Crystal, Space group, Case, Theory, Remark, Result
an extra Sb atom in porous organosilicate glass (SiCOH) with two methyl groups to three Si, -, mean over cells' lowest sites, PBEsol on r2SCAN geometries, not checked against measurements; the glass is a bond-switching model, charge-state transition level (2+/1+) referenced to the VBM 0.04 eV; charge-state transition level (1+/0) referenced to the VBM 2.30 eV; charge-state transition level (0/1-) referenced to the VBM 4.23 eV
wurtzite GaN, P63mc, "interstitial Pt, net spin 1 μB at charge +1 and 0 μB at charge 0", DD-r2SCAN, -, charge-state transition level (1+/0) referenced to the VBM 1.39 eV; charge-state transition level (1+/0) under the CBM 2.30 eV
OH_Se in free-standing monolayer 1T-HfSe₂, -, -, HSE06, "a shallow level, mostly set by the cell's size; depends on the cell's size; one charge is never the lowest in HSE06 (negative U); such values missed their lab check", charge-state transition level (1+/0) referenced to the VBM 1.15 eV; charge-state transition level (1+/0) under the CBM 0.21 eV; (+1/0) charge transition level relative to the vacuum level -4.98 eV
diamond cubic Si, Fd-3m, "vacancy of Si, net spin 0 μB at charge 0 and 1 μB at charge -1", HSE06, the spin is unsure, charge-state transition level (0/1-) referenced to the VBM 0.77 eV; charge-state transition level (0/1-) under the CBM 0.37 eV
Te-substitutional Ag in freestanding ML 2H-MoTe₂, -, -, r2SCAN+rVV10, such values missed their lab check, charge-state transition level (1+/0) referenced to the VBM 0.26 eV; charge-state transition level (1+/0) under the CBM 0.91 eV; (+1/0) charge transition level relative to the vacuum level -4.81 eV; charge-state transition level (0/1-) referenced to the VBM 0.90 eV; charge-state transition level (0/1-) under the CBM 0.28 eV; (0/-1) charge transition level relative to the vacuum level -4.18 eV
single Co impurity atom in fluorosilicate glass (FSG) (SiOF) with 7% F, -, mean over cells' lowest sites, DD-PBE0 on r2SCAN geometries, not checked against measurements; the glass is a bond-switching model, charge-state transition level (2+/1+) referenced to the VBM 5.23 eV
CuAu-ordered GaAlAs₂, -, "chromium substituting for aluminum, an ordered alloy", HSE06, less sure for a partly filled d or f shell; a charge may not be stable; this method missed its lab check, charge-state transition level (1-/2-) referenced to the VBM 1.81 eV; charge-state transition level (1-/2-) under the CBM 0.03 eV
Cl on S's site in free-standing monolayer WS2 (2H) under 4% biaxial tension, -, -, r2SCAN+rVV10, "a shallow level, mostly set by the cell's size; depends on the cell's size; such values missed their lab check", charge-state transition level (1+/0) referenced to the VBM 0.58 eV; charge-state transition level (1+/0) under the CBM 0.44 eV; (+1/0) charge transition level relative to the vacuum level -5.11 eV